## ordered Sr₀.₅Ca₀.₅O (I4₁/amd)
r²SCAN + SOC results
SOC-induced valence-band spin splitting: 0.00 meV
valence-band linear Rashba/Dresselhaus spin-splitting coefficient: 0.00 eV Å
spin splitting of the conduction band: 0.00 meV
conduction-band spin-splitting constant α: 0.00 eV Å